Computed values

Within r²SCAN+D3(BJ), ZrNbO4 (space group C2/m) is found to have a volume of 13.9 Å³/atom.
Within PBEsol, In8Al4P6Sb5As (space group Cm) is found to have a volume of 27.4 Å³/atom.